Simulation summary

Q: What does LAK on r²SCAN geometries give for an O atom (bonded to 1 In and 2 Ga; 3.68 Å from the defect) at an O vacancy (charge 0; the missing O was bonded to 2 In and 1 Zn; nearest metals Zn at 1.6 Å, In at 1.9 Å, In at 2.5 Å, Ga at 3.0 Å and Ga at 3.5 Å) in InGaZnO<sub>4</sub> (amorphous, low density, 4.75 g/cm³) (remark: such values missed their lab check; a learned potential made the glass)?
A: The NQCC C_Q for ¹⁷O is 5.24 MHz.